Simulation summary

InGa4Sn (space group P6/mmm) / r²SCAN / N(E_F): 0.40 per eV per atom
Y5Ru2Ga (space group I4/mcm), 99Ru Mössbauer spectrum / r²SCAN / Ru isomer shift relative to Ru metal: 0.24 mm/s / Ru Mössbauer quadrupole coupling constant e²qQ: -0.49 mm/s / EFG V_zz (Ru): -6.30 ×10²¹ V/m² / asymmetry parameter η of the Ru EFG tensor: 0.00
Sr2Mg3Zn2 (space group C2/m) / r²SCAN / volume-specific absorption cross-section σ_abs/V of a small sphere in H₂O (400–700 nm): 24 μm²/μm³ / volume-specific absorption cross-section σ_abs/V of a small sphere in H₂O (700–1350 nm): 4.5 μm²/μm³
VS₂H (space group P2₁/m) / r²SCAN+rVV10 / hole effective mass along the b axis: 1.7 m_e / hole band mass in a direction inclined at 3° to [100]: 3.5 m_e / effective mass of holes at 3° to the ab-plane normal: 6.4 m_e
Au₇Mg₃ (space group C2/m) / r²SCAN / lightness (L*): 89 / CIELAB a*: 1 / b* coordinate in CIELAB colour space: 6 / C*: 6
U₂NaCs₃Se₆ (space group C2/m) / r²SCAN+rVV10 / Drude plasma energy ħΩ_p: 0.34 eV / RMS Fermi velocity: 1.10 ×10⁵ m/s / bulk resistivity × electron mean free path: 490 ×10⁻¹⁶ Ω m² / ω_p,min: 0.06 eV / largest principal plasma frequency: 0.47 eV / ρλ along the most favorable axis: 267 ×10⁻¹⁶ Ω m²
PtRh₃Ni₂ (space group C2/m) / r²SCAN / cell volume per atom: 13.2 Å3/atom
CsPO2Cl2 (space group Pnma) / r²SCAN / EFG V_zz (O): 7.64 ×10²¹ V/m² / asymmetry parameter η of the O EFG tensor: 0.15 / abs(C_Q) for O: 4.73 MHz / highest ν_NQR(O): 1.41 MHz